First-principles data

the vanadium gallium carbide V2GaC (space group P63/mmc) (uniaxially strained by -0.5% along [1-100]) was studied in PET-MAD-S 1.6 (machine-learned potential), where its mean atomic volume equals 11.7 Å³ per atom. ordered Cs0.5K0.25Rb0.25Mg0.5Cd0.5Sb (space group Fmm2) (uniaxially strained by +1.2% along [100]) was studied in PET-OMAD-S (machine-learned potential), where its mean atomic volume equals 34.0 Å³ per atom. CaInSn (space group P63/mmc) (at 2 GPa) was studied in DFT (PBEsol), where its mean atomic volume equals 25.1 Å³ per atom. Within HSE06 hybrid DFT, Y3ScO6 (space group R-3) is found to have a mean atomic volume of 14.0 Å³ per atom. Within SevenNet-l3i5 (machine-learned potential), the chromium bismuth telluride CrBiTe2 (space group R-3m) is found to have a mean atomic volume of 29.6 Å³ per atom. intermetallic V3Fe4 (space group I4/mmm) was studied in MACE-MPA-0 (machine-learned potential), where its mean atomic volume equals 12.2 Å³ per atom. Ti3Nb2V2N7 (space group R3m) was studied in GFN1-xTB (tight binding), where its mean atomic volume equals 8.3 Å³ per atom. ordered HfTe0.25Se0.75 (space group C2) (biaxially strained by +0.8% in the (010) plane) was studied in r2SCAN meta-GGA, where its mean atomic volume equals 20.5 Å³ per atom.